Computed values

| Crystal | Space group | System | Functional | Remark | Result |
|---|---|---|---|---|---|
| ordered Hf₀.₅Zr₀.₅O₂ | P4̄m2 | +1.6% uniaxial strain along [110] | PBE | doubtful | reciprocal of the direction-averaged inverse hole effective mass 1.513 mₑ |
| Li₂GeTeO₆ | R3 | +2% biaxial strain in the (0001) plane, other dimensions held | LAK | - | reciprocal of the direction-averaged inverse hole effective mass 2.421 mₑ; energy relative to the unstrained structure 7.785 meV per atom; mean in-plane stress (negative in compression) 6.789 GPa |
| TiSi3O8 | C2/m | +0.75% biaxial strain in the (010) plane | PBE | - | reciprocal of the direction-averaged inverse hole effective mass 1.582 mₑ; energy relative to the unstrained structure 1.161 meV per atom; mean in-plane stress (negative in compression) 2.952 GPa |
| Ta₂O₅ | C2/m | - | PBE+U | - | reciprocal of the direction-averaged inverse hole effective mass 2.076 mₑ |